First-principles data

| crystal | symmetry | system | theory | remark | result | experiment |
|---|---|---|---|---|---|---|
| KNaNiF4 | I4mm | uniaxial [110] strain of +2%, laterally clamped | GGA-PBEsol | - | computed E_g 0.56 eV | - |
| ordered Cd0.25Zn0.75S | P3m1 | - | Stillinger-Weber (force field) | - | polycrystalline shear modulus in the Voigt-Reuss-Hill approximation 31.37 GPa; VRH Young's modulus 83.35 GPa; elastic modulus C11 128.4 GPa; elastic modulus C12 57.03 GPa; elastic modulus C13 57.04 GPa; elastic modulus C33 128.9 GPa | - |
| Ti2Mo2CN | I-4m2 | 6 GPa | GGA-PBE | - | computed E_g 0.00 eV | - |
| B5P3As2 | R3m | ε_biax = +3% in the (0001) plane | GFN1-xTB (tight binding) | - | computed direct gap E_g,dir 1.977 eV | - |
| PbSi5Ge6 | C2 | - | HSE06@PBE | - | computed E_g 0.88 eV | - |
| zinc-blende InAs | F-43m | ε_biax = -1% in the (001) plane | HSE | doubtful: it includes the strain energy of another functional's geometry | strain energy 2.287 meV/atom | - |
| FeAl | Pm-3m | - | SevenNet-0 (machine-learned potential) | - | B_0 190 GPa | bulk modulus 152 GPa (B2) |
| Na5LiS6 | Amm2 | +2.4% (010) biaxial strain, out-of-plane dimension fixed | GGA-PBEsol | - | mean nearest-neighbour (NN) spacing 2.503 Å; distance from sulfur to the closest atom in its first coordination shell 2.131 Å; longest S–neighbour distance in the first coordination sphere 2.166 Å | - |
| zinc-blende HgSe | F-43m | +3% biaxial strain in the (001) plane | r²SCAN | - | computed E_g 0.00 eV | unstrained HgSe (F-43m): band gap 0.0 eV (zero-gap material) |
| NbTi3O8 | C222 | ε_biax = -0.5% in the (001) plane | GGA-PBE | doubtful | electronic DOS in a window of about ±0.4 eV centered on the Fermi energy 0.346 states/eV per atom; spin polarization P close to the Fermi level 20.69 % | - |
| ZrTa3Nb4N8 | P3m1 | at 12 GPa | GGA-PBE | - | V/N 10.5 A^3/atom | - |
| KZnLaH6 | P3m1 | - | HSE06@PBE | - | computed direct gap E_g,dir 3.113 eV | - |
| FePd | Pm-3m | - | GGA-PBEsol | not the ground state | electronic DOS in a window of about ±0.2 eV centered on the Fermi energy 1.441 states/eV per atom; mean carrier speed at the Fermi energy 2.739 10⁵ m/s; spin polarization P close to the Fermi level -85.58 %; maximum spin magnetic moment on a single atom 2.991 μB | FePd (CuAuI type, P4/mmm): ordered moment 2.85 μB (for Fe) |
| NiZnSb | F-43m | - | PW91 | - | electronic DOS in a window of about ±0.2 eV centered on the Fermi energy 0.416 states/eV per atom; mean carrier speed at the Fermi energy 7.662 10⁵ m/s | - |
| BaSrFeBiO6 | F-43m | - | RPBE | not the ground state | computed E_g 0.00 eV | - |
| AlGa5N6 | Cm | - | GFN1-xTB (tight binding) | - | B_0 98 GPa | - |
| In2AlN3 | Imm2 | -2.4% [001] uniaxial strain | GGA-PBEsol | without LO-TO splitting | ω_max(Γ) 674 cm^-1 | - |
| ordered GaAs0.75P0.25 | Cm | ε_biax = -2% in the (001) plane | PET-MAD-S 1.6 (machine-learned potential) | - | strain energy 7.758 meV/atom; mean in-plane normal stress in the tension-positive convention -2.849 GPa | - |
| Ca2TiSnO6 | Pmm2 | - | GGA-PBEsol | doubtful | hole conductivity effective mass (directional harmonic mean) 1.562 m0 | - |
| Ti4CN | I-4m2 | -1% biaxial strain in the (001) plane | GFN1-xTB (tight binding) | - | V/N 12.4 A^3/atom | - |
| ordered MoS0.75Te1.25 | P3m1 | - | rev-vdW-DF2 | - | heat of formation -0.45 eV per atom | - |
| InAl2N3 | Cc | ε_biax = -1.5% in the (010) plane | LAK | - | electron effective mass m* 0.29 m0 | - |
| InGaSSe | R3m | +0.8% biaxial strain in the (0001) plane | PBE+D3(BJ) | - | unit-cell parameter a 3.850 Å; lattice parameter c 23.86 Å; crystallographic density D_x 4.806 g/cm3; mean nearest-neighbour (NN) spacing 2.515 Å; distance from sulfur to the closest atom in its first coordination shell 2.530 Å; longest S–neighbour distance in the first coordination sphere 2.530 Å | - |
| ZrSiN2O | Cc | - | GGA-PBEsol | - | lowest q = 0 optical phonon frequency ν_opt (minus sign if imaginary) 119.3 cm^-1 | - |